{"formula": "a-InGaZnO4 at a low density of 5.24 g/cm³", "case": "O atom (neighbours Ga at 1.87 Å (which has 4 O), In at 2.04 Å (5 O), In at 2.11 Å (4 O); 2.51 Å from the defect) at an O vacancy holding one H (charge -1; as H on metal; the missing O was bonded to 1 Ga and 2 Zn; nearest metals Zn at 1.3 Å, Zn at 1.6 Å, Ga at 1.7 Å, In at 3.1 Å and Zn at 3.5 Å)", "xc": "DFT (r2SCAN)", "remark": "such values missed their lab check; a learned potential made the glass; metals trap two of the electrons, and in HSE06 such forms are almost never as stable as charge +1", "¹⁷O QCC (C_Q) [MHz]": 4.48, "ηQ": 0.80}
{"formula": "CrO2Cl2 adsorption complex on clean Cu(111)", "case": "intact molecule, surface coverage 1.14 nm^-2", "xc": "r2SCAN+rVV10", "remark": "this method missed its lab check", "adsorption energy (negative if bound) [eV]": -2.94}
{"formula": "wurtzite AlN with Mg on 12.5% of the cation sites and compensating vacancies on 4.17% of the N sites", "case": "stress-free, one quasi-random Al42Mg6N46 cell", "xc": "DFT-PBEsol", "ε11^S (static, ⊥ c)": 8.75, "c-axis static dielectric constant, strain-clamped": 10.60}
{"formula": "BCl2(ads) → BCl(ads) + Cl(ads) on the Mo(111) surface", "xc": "RPBE//rev-vdW-DF2", "Ea from the adsorbed reactant [eV]": 0.13}
{"formula": "bare (0001) face of ruthenium", "case": "reaction HfCp(NMe2)3 → C11H22HfN3* + H* (by C-H scission; HfCp(NMe2)3 = (cyclopentadienyl)tris(dimethylamido)hafnium) at a full inhibitor layer of butanethiol (bound by BuSH → C4H9S* + ½ H2; 5.7 per nm²), 1.57 nm² periodic slab, gas held at 10 Pa", "xc": "transition-state theory on optB88-vdW//r2SCAN+rVV10", "remark": "not checked against measurements; a surface atom is drawn up, over an unknown barrier; from a constrained structure, not a true saddle; the final products' energy is unknown; the inhibitors move aside, over an unknown barrier; with estimated vibrations", "common logarithm of the net per-site reaction rate in s⁻¹ at 150 °C, competition from other reactions ignored": -66.7, "common logarithm of the net per-site reaction rate in s⁻¹ at 250 °C, competition from other reactions ignored": -55.3, "common logarithm of the net per-site reaction rate in s⁻¹ at 350 °C, competition from other reactions ignored": -47.5}
{"formula": "gaseous ZrCl2(OH)⁻", "case": "singlet, anion of: dichloro(hydroxo)zirconium", "xc": "ωB97X-D3(BJ)", "ZPVE [eV]": 0.368, "lowest harmonic frequency [cm-1]": 74, "maximum harmonic vibrational wavenumber [cm-1]": 3834}
{"formula": "4H-SiC", "sg": "P63mc", "case": "interstitial Fe, net spin 1 μB at charge -1 and 0 μB at charge -2", "xc": "hybrid DFT (HSE06)", "remark": "such energies were too low in their lab check", "vertical photoionization energy for electron emission from charge state -2 [eV]": 0.54, "vertical luminescence energy for valence-band hole capture, initial defect charge -2 [eV]": 2.61}
{"formula": "amorphous Ga-Zn-O with Ga:Zn = 1:1", "case": "O atom (bonded to 1 Ga and 3 Zn at 1.82 to 2.33 Å), sample 2, generated by quenching, no defect introduced", "xc": "DFT (r2SCAN)", "remark": "such values missed their lab check; a learned potential made the glass; the sign means little, as η is near 1", "¹⁷O QCC (C_Q) [MHz]": 3.42, "ηQ": 0.97}
{"formula": "amorphous HfO2 with 6.7 OH/nm²", "case": "reaction C6H6N* + H* → aniline at a full inhibitor layer of aniline (bound by aniline + OH* → C6H6N* + H2O; 4.2 per nm²), 1.19 nm² surface unit cell", "xc": "r2SCAN+rVV10", "remark": "this method missed its lab check on layers' densities and losses; one patch of a glass that a learned potential made; other bonds change too", "overall reaction energy to the desorbed, non-interacting products [eV]": 1.11, "ΔE_des (gaseous product) [eV]": 1.49}
{"formula": "the transition state of the gas-phase silylation MoO2Cl2 + SiHCl3 → MoO2(SiCl3)Cl + HCl", "case": "singlet path", "xc": "ωB97X-D3(BJ)", "abs(ν_imag) [cm-1]": 581, "r(Mo–H) for the extra bond linking the two reactants [Å]": 1.99, "Mo-H Mayer bond order (extra bond between the reactants)": 0.19, "sum of Hirshfeld charges on the atoms of the first reactant [e]": -0.05}
{"formula": "OH adsorbed on the Rh (111) facet", "xc": "RPBE//rev-vdW-DF2", "remark": "the same calculation in rev-vdW-DF2 missed its lab check", "formation energy w.r.t. H2O(g) + H2(g) [eV]": 0.53}
{"formula": "gas-phase dissociative electron attachment e⁻ + AlH(vinyl) → Al(vinyl)⁻ + H", "xc": "r2SCAN-D4//ωB97X-D3(BJ)", "remark": "not checked against measurements", "Eth (thermochemical, 0 K) [eV]": 1.79}
{"formula": "amorphous Al2O3 with 7.2 OH/nm²", "case": "reaction O-H* + Mo(NtBu)2(NMe2)2 → O-Mo(NtBu)2(NMe2)* + HNMe2 (Mo(NtBu)2(NMe2)2 = bis(tert-butylimido)bis(dimethylamido)molybdenum) at a full inhibitor layer of butylphosphonic acid (bound by BuPO3H2 + OH* → PC4H10O3* + H2O; 5.4 per nm²), 1.11 nm² surface unit cell", "xc": "rev-vdW-DF2//r2SCAN+rVV10", "remark": "not checked against measurements; from a constrained structure, not a true saddle; one patch of a glass that a learned potential made; the reference layer relaxed to a lower form; the slab has a lower form", "TS energy relative to separated reactants [eV]": 18.15, "ΔETS, inhibited minus uninhibited surface, each at its best site [eV]": 19.04}
{"formula": "dimerized silicon (100)-(2×1) whose dimers each carry one hydrogen atom and one OH group, the latter always on the same side of the row", "case": "reaction O-H* + BCl3 → O-BCl2* + HCl (first ligand exchange), 1.18 nm² surface cell", "xc": "r2SCAN+rVV10", "remark": "its k-points omit Γ, so the gap may be too wide", "E_HOMO − E_vac of the slab before the reaction step [eV]": -4.94, "slab LUMO energy relative to vacuum before the reaction step [eV]": -3.39, "energy of the slab's highest occupied state with respect to vacuum after reaction and desorption of any gaseous byproduct [eV]": -5.27}
{"formula": "polar orthorhombic (Pca21) HfO2 with Sc on 12.5% of the cation sites and F on 6.25% of the anion sites", "case": "stress-free, one quasi-random Hf28Sc4O60F4 cell", "xc": "DFT (LDA)", "remark": "not checked against measurements", "a lattice parameter [Å]": 5.175, "b [Å]": 4.975, "c lattice parameter [Å]": 5.008}
{"formula": "NH2/NH-terminated β-Si3N4(0001) (6.0 NH2 nm⁻², 6.0 NH nm⁻²)", "case": "reaction N-H* + ZnEt2 → N-ZnEt* + C2H6 (first ligand exchange), surface cell area 1.50 nm²", "xc": "RPBE//r2SCAN+rVV10", "remark": "r2SCAN+rVV10 missed its lab check on barriers", "surface reaction barrier from the adsorbed reactant, E_act [eV]": 1.28, "transition state energy with respect to the isolated reactants [eV]": 1.67, "energy barrier of the reverse surface reaction, from adsorbed products [eV]": 1.95, "overall barrier height, largest energy difference between any state and a later, higher one, counting desorption [eV]": 1.67}
{"formula": "Ti5Si3", "sg": "P63/mcm", "case": "interstitial Pt", "xc": "DFT (r2SCAN)", "remark": "not checked against measurements; a lower electronic state may exist", "heat of solution of Pt from bulk platinum [eV]": 0.19}
{"formula": "gaseous CHCNH2", "case": "p = 10 Pa, p(N2) = 100 Pa", "xc": "unimolecular rate theory on ωB97M-V//PBE0-D3(BJ)", "remark": "this method missed its lab check on main-group rates; faster routes may be missing", "upper-limit log10 k_tot (k_tot in s⁻¹), single-step unimolecular dissociation, all channels, 100 °C": -34.3, "upper-limit log10 k_tot (k_tot in s⁻¹), single-step unimolecular dissociation, all channels, 200 °C": -24.0, "upper-limit log10 k_tot (k_tot in s⁻¹), single-step unimolecular dissociation, all channels, 300 °C": -17.4, "upper-limit log10 k_tot (k_tot in s⁻¹), single-step unimolecular dissociation, all channels, 400 °C": -12.8}
{"formula": "P-doped Si3Ge (P-4m2, 2.08% of Si sites substituted, 7.5×10²⁰ cm⁻³)", "case": "ordered alloy, periodic array of neutral dopants, site beside 4 Si, at the undoped r2SCAN lattice, site symmetry -42m, no spin-orbit coupling", "xc": "DFT (r2SCAN)", "remark": "not checked against measurements; another form is close in energy, and other methods may prefer it; the sampled k-points may miss some valleys", "EF relative to the CB edge (undoped host, equal number of excess electrons, jellium countercharge) [eV]": 0.397}
{"formula": "reaction 1/2 [NiCl2]2(g) + 3 SiH3CH3(g) → NiSi2(s) + SiCl2(g) + 3 H2(g) + 3 CH4(g)", "xc": "ωB97M(2) with measured sublimation enthalpies and rev-vdW-DF2's formation energy of the solid", "remark": "the same calculation in ωB97M-V missed its lab check", "enthalpy of reaction at 298 K [eV]": -2.40}
{"formula": "CH4 surface species on an MoSi2(112) slab (tetragonal, Si-terminated)", "xc": "r2SCAN+rVV10//rev-vdW-DF2", "remark": "the same calculation in rev-vdW-DF2 missed its lab check on binding energies", "Gibbs free energy change on adsorption (harmonic) at 200 °C and 10 Pa [eV]": 0.65, "Gibbs free energy change on adsorption (harmonic) at 300 °C and 10 Pa [eV]": 0.80, "Gibbs free energy change on adsorption (harmonic) at 400 °C and 10 Pa [eV]": 0.95}
{"formula": "gas-phase reaction ZnCl(NiPr2) → ZnCl(NHiPr) + propene", "xc": "ωB97M-V//PBE0-D3(BJ)", "remark": "not checked against measurements", "single-step enthalpy barrier at 298 K [kJ mol⁻¹]": 268.0, "activation Gibbs energy ΔG‡ at 298 K and 1 bar for a single step [kJ mol⁻¹]": 270, "activation Gibbs energy ΔG‡ at 500 K and 1 bar for a single step [kJ mol⁻¹]": 272, "activation Gibbs energy ΔG‡ at 700 K and 1 bar for a single step [kJ mol⁻¹]": 273}
{"formula": "hydroxylated anatase TiO2(001), with 4.7 terminal OH per nm²", "case": "Zn atom (in C2H5Zn; bonded to C, and to 2 O of the surface) of the adsorbed product of the step O-H* + ZnEt2 → O-ZnEt* + C2H6, coverage 0.78 per nm²", "xc": "HSE06 ΔSCF on r2SCAN+rVV10 geometries", "remark": "not checked against measurements; the real surface's full reconstruction is left out; the product may have lower forms", "core-level Zn 2p3/2 binding-energy shift (relative to Zn bonded to 2 C in gaseous ZnEt2) [eV]": -0.97}
{"formula": "clean TiN(100) surface with an adsorbed W_5 cluster", "case": "unreacted adsorbed state", "xc": "RPBE", "remark": "the same calculation in r2SCAN+rVV10 missed its lab check; the program warned about an electronic state", "energy of the heaped or upright form less the flat-lying form [eV]": -0.99}